{"formula": "CH₃OCF₂⁺ formation from gas-phase CF₃OCH₃ (e⁻ + CF₃OCH₃ → CH₃OCF₂⁺ + F + 2e⁻)", "case": "parent molecule: methyl trifluoromethyl ether", "xc": "r2SCAN-D4//ωB97X-D3(BJ)", "thermochemical threshold E_th(0 K) [eV]": 12.60}
{"formula": "gas-phase dissociation Sn(CH2SiMe3)Cl3 → SnCl3 + CH2SiMe3", "xc": "ωB97M-V//ωB97X-D3(BJ)", "remark": "not checked against measurements", "bond dissociation energy at 0 K [eV]": 3.03}